Simulation summary

bare Si(100), with buckled dimers (p(2×2)) versus dried amorphous SiO2, with strained, exposed Si and 1.4 free OH per nm², initial uptake of B2H6 with no inhibitor, under 10 Pa of precursor | transition-state theory on optB88-vdW//r²SCAN+rVV10 (no better than guessing on published processes) (remark: r2SCAN+rVV10 missed its lab check on sticking probabilities; first steps on ideal surfaces, not a film's selectivity; one patch of a glass that a learned potential made; the limits are for a further step that takes 1 s or no time; the slab has a lower form; this approach missed its lab check on selectivity; uptake on bare Si may be too low) | lower-bound Δlog₁₀(uptake rate) at 400 °C (bare Si minus dried SiO2) 1.5 | lower-bound Δlog₁₀(uptake rate) at 500 °C (bare Si minus dried SiO2) -1.0 | lower-bound Δlog₁₀(uptake rate) at 600 °C (bare Si minus dried SiO2) -2.3 | upper limit of log10(uptake rate on bare Si / uptake rate on dried SiO2) at 400 °C 4.2 | upper limit of log10(uptake rate on bare Si / uptake rate on dried SiO2) at 500 °C 5.3 | upper limit of log10(uptake rate on bare Si / uptake rate on dried SiO2) at 600 °C 5.4